[WC] CuNi [P-6m2]: formation energy = 0.03 eV per atom
[HSE06@PBE] Cd6SeSTe4 [C222]: calculated smallest direct gap = 1.209 eV
[PBEsol] Co2BeGe [Fm-3m]: volume = 10.0 Å³ per atom
[HSE06@PBE] SnGe4SiN8 [Pm], -2.4% uniaxial strain along [100], other dimensions held: calculated band gap = 3.48 eV
[PBE] Ga3Sr [Pm-3m]: bulk modulus = 38 GPa
[GW (G₀W₀@PBEsol)] zirconium disulphide (ZrS2) [P-3m1], -1.5% biaxial strain in the (0001) plane, other dimensions held: calculated smallest direct gap = 2.202 eV
[PBEsol] MnCoLaSi2 [I-4m2]: net magnetic moment = 0.10 μB per atom
[r2SCAN] ordered Ba1.5Sr0.5NiO3 [Cc]: net magnetic moment = 0.00 μB per atom
[PBE+D3(BJ)] TlGaSSe [P-6m2], +2% uniaxial strain along [1-100]: energy relative to the unstrained cell = 1.861 meV/atom, uniaxial stress, positive in tension = 1.199 GPa
[PET-OMat-S (machine-learned potential)] ScTiLa2O6 [P4/mmm]: volume = 13.0 Å³ per atom
[PBEsol] ordered CuIn0.5Ga0.5O2 [P-3m1], +3% shear strain between [11-20] and [1-100]: energy relative to the unstrained cell = 1.760 meV/atom, shear stress = 1.528 GPa
[revPBE] ordered Ba1.5Sr1.5MnN3 [P-6]: net magnetic moment = 0.15 μB per atom